Computed values

formula  case  theory  remark  result
clean RuAl(110)  surface Ru atom (bonded to 6 Al and 4 Ru, and to Ti of the adsorbate; 0.2 Å below the adsorbate-free surface's top heavy atom) beside intact adsorbed TiCl4, adsorbate coverage of 1.00 per nm²  PBEsol ΔSCF on r2SCAN+rVV10 geometries  its lab check passed, but had no case like this; partly dissociated, with a bond stretched by over 18%; at best metastable, as a reacted form is lower  ruthenium 3d5/2 core-electron binding energy shift (ΔCEBE) from the same level in the substrate 0.42 eV
O(2×2)/Ru(0001) surface with hcp-site O at 1/4 ML coverage  Ru atom (in C8H10O2Ru; bonded to 6 C, and to 2 Ru of the surface) of the adsorbed product of the step Ru(dmbd)(CO)3 → Ru(dmbd)(CO)2* + CO* (dmbd = 2,3-dimethylbutadiene), adsorbate coverage of 0.99 per nm²  r2SCAN ΔSCF on r2SCAN+rVV10 geometries  not checked against measurements; the product may have lower forms; less sure for a transition metal in a compound  core-level Ru 3d5/2 binding-energy shift (relative to Ru bonded to 7 C in gaseous Ru(dmbd)(CO)3, after adding the adsorbate-free surface's work function) -2.11 eV; initial-state part of the Ru 3d5/2 shift (relative to Ru bonded to 7 C in gaseous Ru(dmbd)(CO)3, after adding the adsorbate-free surface's work function) 0.31 eV; final-state (screening) part of the Ru 3d5/2 shift (relative to Ru bonded to 7 C in gaseous Ru(dmbd)(CO)3, after adding the adsorbate-free surface's work function) -2.42 eV